Compound	Space group	Case	Method	Remark	Result
AlVAs2I2	Cm	-	LDA	-	net magnetic moment 0.00 μB per atom
PbHg2SSe2	P-3m1	-	PET-OMAD-S (machine-learned potential)	without LO-TO splitting	highest zone-center phonon frequency 180 cm⁻¹
intermetallic Ru11Rh	Pmm2	-	SevenNet-l3i5 (machine-learned potential)	-	volume 13.9 Å³ per atom
HgZn3S4	P3m1	-	Stillinger-Weber (force field)	-	volume 21.1 Å³ per atom
intermetallic CoPd	P-6m2	-	PBEsol	-	formation energy 0.11 eV per atom
Bi2FeAlO6 (bismuth iron aluminum oxide)	P4/mmm	pressure: 6 GPa	HSE06	-	net magnetic moment 0.10 μB per atom
rutile MnF2	-	under biaxial strain of +1.2% in the (001) plane	PBEsol	not the ground state	net magnetic moment 1.67 μB per atom
ScTaO4	P-4m2	-	r2SCAN	without LO-TO splitting	highest zone-center phonon frequency 689 cm⁻¹
LiFeMn2O6 (lithium iron manganese oxide)	R3	-	r2SCAN	-	calculated band gap 1.59 eV
WS2 (tungsten sulfide)	P6_3/mmc	+1.2% axial strain in the [11-20] direction	MACE-MPA-0+D3(BJ) (machine-learned potential)	-	energy relative to the unstrained cell 1.954 meV/atom; uniaxial stress, positive in tension 2.869 GPa
Ti2S3Se	P3m1	-	LDA	-	density of states within about 0.2 eV of the Fermi level 0.242 states/eV per atom
normal spinel MgIn2O4	-	-	SCAN	-	volume 12.7 Å³ per atom